## YbGa4 (I4/mmm, No. 139)
r2SCAN results
NN Ga–Ga separation: 2.42 angstrom
NN Yb–Ga separation: 3.26 angstrom

## CaCoAs2 (P4/nmm, No. 129)
r2SCAN results
NN Co–As separation: 2.32 angstrom
NN As–As separation: 2.76 angstrom
NN Ca–As separation: 3.05 angstrom

## Hg3FeO2F6 (R-3m, No. 166)
r2SCAN+U+rVV10 results
NN Fe–F separation: 1.93 angstrom
NN Hg–O separation: 2.10 angstrom

## USnN (P4/nmm, No. 129)
r2SCAN results
NN U–N separation: 2.27 angstrom
NN Sn–Sn separation: 3.08 angstrom

## K3NdHo2Te6 (C2/m, No. 12)
r2SCAN+rVV10 results
NN Ho–Te separation: 3.08 angstrom
NN Nd–Te separation: 3.17 angstrom
NN K–Te separation: 3.43 angstrom

## Ba2Ir3As4 (Fmmm, No. 69)
r2SCAN results
NN Ir–As separation: 2.46 angstrom
NN Ba–As separation: 3.40 angstrom

## Ti4RhPt3 (Pm, No. 6)
r2SCAN results
NN Ti–Rh separation: 2.51 angstrom
NN Ti–Pt separation: 2.56 angstrom

## CsReO2Cl4 (P2_1/c, No. 14)
r2SCAN results
NN Re–O separation: 1.69 angstrom
NN Re–Cl separation: 2.31 angstrom
NN Cs–Cl separation: 3.52 angstrom

## Ca5Pt4 (C2/m, No. 12)
r2SCAN results
NN Pt–Pt separation: 2.65 angstrom
NN Ca–Pt separation: 2.83 angstrom

## SrRhCu2 (R-3m)
r2SCAN results
NN Rh–Cu separation: 2.48 angstrom
NN Sr–Cu separation: 2.92 angstrom

## C21H13NOS2 (P-1, No. 2)
r2SCAN+rVV10 results
NN C–H separation: 1.08 angstrom
NN C–N separation: 1.17 angstrom
NN C–O separation: 1.35 angstrom
NN C–C separation: 1.36 angstrom
NN C–S separation: 1.75 angstrom

## Ca3Hg2In (P4/mmm)
r2SCAN results
NN Ca–Hg separation: 3.22 angstrom
NN Ca–In separation: 3.34 angstrom

## NaSr3RhO6 (R-3c, No. 167)
r2SCAN results
NN Rh–O separation: 1.98 angstrom
NN Na–O separation: 2.36 angstrom
NN Sr–O separation: 2.54 angstrom

## Ba6As2NBr3 (C2/m)
r2SCAN+rVV10 results
NN Ba–N separation: 2.84 angstrom
NN Ba–As separation: 3.20 angstrom
NN Ba–Br separation: 3.39 angstrom

## Nb3Mo13 (Pm-3m, No. 221)
r2SCAN results
NN Mo–Mo separation: 2.73 angstrom
NN Nb–Mo separation: 2.75 angstrom

## dibasic lead sulfate (Pb3O2(SO4)) (P2_1/m, No. 11)
r2SCAN+rVV10 results
NN S–O separation: 1.47 angstrom
NN Pb–O separation: 2.19 angstrom